When the hydrogen interstitial (Hᵢ) in Ga₆Ca₅O₁₄ [Cmc2₁] is calculated with derived from the study of a defect (r2SCAN, against HSE06's band edges), and from the study of self-trapping (r2SCAN, with the carrier's self-interaction removed), the ΔE for replacing h⁺ with H⁺ is -1.41 eV. We ran derived from the study of a defect (r2SCAN, against HSE06's band edges), and from the study of self-trapping (r2SCAN, with the carrier's self-interaction removed) on the hydrogen interstitial (Hᵢ) in Ta₂Ca₃O₈ [I4₁/a] and found that its ΔE for replacing h⁺ with H⁺ is -1.38 eV. We ran derived from the study of a defect (r2SCAN, against HSE06's band edges), and from the study of self-trapping (r2SCAN, with the carrier's self-interaction removed) on interstitial H in double perovskite Ba2YSbO6 [Fm-3m] and found that its ΔE for replacing h⁺ with H⁺ is -0.98 eV. We ran derived from the study of a defect (r2SCAN, against HSE06's band edges), and from the study of self-trapping (r2SCAN, with the carrier's self-interaction removed) on the hydrogen interstitial (Hᵢ) in ν-DyBO₃ and found that its ΔE for replacing h⁺ with H⁺ is -1.32 eV. When the hydrogen interstitial (Hᵢ) in gamma-Y₂Si₂O₇ [P2₁/c] is calculated with derived from the study of a defect (r2SCAN, against HSE06's band edges), and from the study of self-trapping (r2SCAN, with the carrier's self-interaction removed), the ΔE for replacing h⁺ with H⁺ is -1.28 eV. We ran derived from the study of a defect (r2SCAN, against HSE06's band edges), and from the study of self-trapping (r2SCAN, with the carrier's self-interaction removed) on VErO₄ [I4₁/a] and found that its ΔE for replacing h⁺ with H⁺ is -1.44 eV. We ran derived from the study of a defect (r2SCAN, against HSE06's band edges), and from the study of self-trapping (r2SCAN, with the carrier's self-interaction removed) on Sr₂GeO₄ [Pna2₁] and found that its ΔE for replacing h⁺ with H⁺ is -1.15 eV. We ran derived from the study of a defect (r2SCAN, against HSE06's band edges), and from the study of self-trapping (r2SCAN, with the carrier's self-interaction removed) on SiP₂O₇ [P6₃/m] and found that its ΔE for replacing h⁺ with H⁺ is -1.13 eV. When the hydrogen interstitial (Hᵢ) in InBi₃O₆ [R-3] is calculated with derived from the study of a defect (r2SCAN, against HSE06's band edges), and from the study of self-trapping (r2SCAN, with the carrier's self-interaction removed), the ΔE for replacing h⁺ with H⁺ is -0.69 eV.